Relaxed structures from a DFT study of the aqueous oxidation of the Ge-Si bond of Ge(SiH3)2(OH)-SiH3 (a cluster model of SiGe) by peracetic acid with HF; 3 further explicit waters, its parts already together, one-step oxidation

They can include metastable forms and fragments. Learned potentials proposed many of the starting structures.

The reactants' complex (2 C, 1 F, 1 Ge, 21 H, 7 O and 3 Si atoms, singlet), relaxed in B3LYP-D4 in a continuum of water:
35
pbc="F F F"
O 0.024 1.385 -0.376
Ge -1.612 1.874 0.476
Si -1.606 4.243 0.086
Si -3.351 0.699 -0.696
Si -1.331 1.245 2.782
O -0.629 -1.331 0.898
O 0.507 -2.061 1.367
C 1.66 -1.374 1.291
C 2.805 -2.179 1.816
O 1.746 -0.246 0.838
F 0.049 0.483 -2.555
O -0.628 -1.951 -1.609
O 2.592 -0.389 -2.068
O 1.895 -3.047 -1.832
H -0.002 0.994 -1.428
H -2.853 4.824 0.643
H -1.539 4.51 -1.373
H -0.429 4.851 0.756
H -4.643 1.249 -0.211
H -3.227 0.932 -2.156
H -3.287 -0.753 -0.406
H -2.161 0.061 3.103
H -1.774 2.39 3.619
H 0.1 0.968 3.048
H 0.573 0.728 0.137
H 3.332 -1.581 2.573
H 3.499 -2.362 0.98
H 2.477 -3.134 2.243
H -0.654 -1.589 -0.097
H 0.212 -2.457 -1.728
H -0.447 -1.085 -2.046
H 1.71 -0.045 -2.337
H 2.638 -0.181 -1.119
H 2.1 -3.532 -2.646
H 2.255 -2.137 -1.974

The products' complex (2 C, 1 F, 1 Ge, 21 H, 7 O and 3 Si atoms, singlet), relaxed in B3LYP-D4 in a continuum of water:
35
pbc="F F F"
O 0.295 0.861 -1.158
Ge -0.993 1.395 0.012
Si -0.006 3.231 1.221
Si -3.143 1.595 -1.06
Si -0.519 -0.326 2.67
O -1.146 -0.032 1.168
O 2.133 -1.41 0.67
C 2.896 -0.447 0.611
C 4.166 -0.351 1.404
O 2.659 0.608 -0.144
F -2.965 -1.688 -2.223
O -1.874 -2.29 -0.193
O -0.51 -0.882 -3.077
O 0.572 -2.695 -1.213
H -0.019 0.247 -1.872
H 1.446 2.999 1.402
H -0.68 3.333 2.538
H -0.235 4.469 0.437
H -4.06 0.58 -0.494
H -3.651 2.957 -0.76
H -2.99 1.43 -2.524
H -0.203 -1.769 2.776
H -1.513 0.034 3.713
H 0.705 0.487 2.881
H 1.738 0.588 -0.576
H 4.993 -0.017 0.759
H 4.406 -1.314 1.869
H 4.031 0.412 2.189
H -1.71 -1.471 0.337
H -0.961 -2.545 -0.514
H -2.517 -1.95 -1.302
H -0.403 -0.651 -4.012
H -1.454 -1.123 -2.956
H 0.385 -2.107 -1.974
H 1.128 -2.159 -0.604

An intermediate (2 C, 1 F, 1 Ge, 21 H, 7 O and 3 Si atoms, singlet), relaxed in B3LYP-D4 in a continuum of water:
35
pbc="F F F"
O -1.65 0.787 1.744
Ge 0.279 1.465 0.413
Si -1.397 1.784 -1.267
Si 0.441 3.223 2.038
Si 1.157 -0.67 1.039
O 2.147 1.113 -3.035
O 2.577 -0.238 -2.848
C 1.566 -1.092 -2.569
C 2.056 -2.505 -2.532
O 0.424 -0.721 -2.384
F 1.81 2.024 -0.654
O -2.855 -1.423 0.727
O -1.607 -2.422 -1.508
O -1.001 0.209 4.355
H -2.097 -0.018 1.374
H -2.325 2.841 -0.787
H -2.178 0.551 -1.513
H -0.77 2.246 -2.529
H 1.609 4.089 1.737
H 0.605 2.653 3.4
H -0.793 4.051 2.014
H 0.17 -1.75 0.806
H 1.5 -0.639 2.484
H 2.39 -0.956 0.264
H -1.437 0.563 2.683
H 3.15 -2.56 -2.483
H 1.601 -3.015 -1.672
H 1.707 -3.002 -3.452
H 2.045 1.459 -2.095
H -3.761 -1.229 0.445
H -2.402 -1.769 -0.083
H -1.193 -3.272 -1.295
H -0.868 -1.853 -1.819
H -0.242 0.772 4.578
H -0.657 -0.696 4.424
